Calculated properties

According to HSE06, CoPt3Cu2 intermetallic [Pmm2] has a density of states within about 0.2 eV of the Fermi level of 0.369 states/eV per atom, a spin polarisation near the Fermi level of -13.59 % and a largest spin moment on one atom of 2.427 μB.
According to r2SCAN, Y substituting for La (next to 6 Te) in La4Te3S [R-3m] (1 in 16) has a substitution energy of 0.56 eV.
According to BEEF-vdW, Zr(Y) in yttrium zinc nickel germanide YZnNiGe2 [I-4m2] (1 in every 5 substituted) (remark: doubtful: it includes the strain energy of another functional's geometry) has a substitution energy of 1.14 eV.
At the r2SCAN level, the (10-10) surface of LuPdAl [P-62m] (12.4 Å film) shows a mean distance to the nearest neighbour of 2.699 Å, a distance between the film's outermost nuclei of 11.05 Å and a shortest distance between two atoms of 2.580 Å.